Calculated properties

Compound, Space group, System, Functional, Remark, Result
tetragonal zirconium trialuminide, #139, "Al-site Si, Al 4c site, D0_23 structure", DFT (r2SCAN), not checked against measurements, "ΔE_f relative to the most stable Si site (Al-rich limit set by E_f = 0 for a native defect) 0.05 eV; ΔE_f relative to the most stable Si site (Zr-rich limit set by E_f = 0 for a native defect) 0.05 eV; formation energy relative to the most stable Si site, at the midpoint of the chemical potential range 0.05 eV"
Ni2Al3, P-3m1, interstitial Si, RPBE, not checked against measurements, "ΔE_f relative to the most stable Si site (Ni-rich limit set by E_f = 0 for a native defect) 1.51 eV; ΔE_f relative to the most stable Si site (Al-rich limit set by E_f = 0 for a native defect) 0.98 eV; formation energy relative to the most stable Si site, at the midpoint of the chemical potential range 1.21 eV"